formula  space group  functional  result
Pd<sub>2</sub>Sc<sub>6</sub>S  P2<sub>1</sub>/c  r2SCAN meta-GGA  electrons per atom (filled shells, Sc 3d) 1.8; band centre from the Fermi level (filled shells, Sc 3d) -1.53 eV; electrons per atom (filled shells, Pd 4d) 9.2; band centre from the Fermi level (filled shells, Pd 4d) -3.68 eV; electrons per atom (filled shells, S 3p) 4.7; band centre from the Fermi level (filled shells, S 3p) -5.38 eV
K2NpPuSe4  P2/m  r2SCAN+rVV10  electrons per atom (filled shells, Pu 5f) 5.3; band centre from the valence band top (filled shells, Pu 5f) -1.07 eV; electrons per atom (filled shells, Se 4p) 4.7; band centre from the valence band top (filled shells, Se 4p) -2.87 eV
Sn<sub>8</sub>Pd<sub>2</sub>Sb  P1  r2SCAN meta-GGA  electrons per atom (filled shells, Pd 4d) 9.3; band centre from the Fermi level (filled shells, Pd 4d) -3.63 eV; electrons per atom (filled shells, Sn 5s) 1.5; band centre from the Fermi level (filled shells, Sn 5s) -7.05 eV; electrons per atom (filled shells, Sn 5p) 2.4; band centre from the Fermi level (filled shells, Sn 5p) -3.25 eV
TiSnP<sub>2</sub>O<sub>8</sub>  P2<sub>1</sub>/m  r2SCAN+rVV10  electrons per atom (filled shells, P 3p) 1.0; band centre from the valence band top (filled shells, P 3p) -6.13 eV; electrons per atom (filled shells, O 2p) 4.9; band centre from the valence band top (filled shells, O 2p) -4.00 eV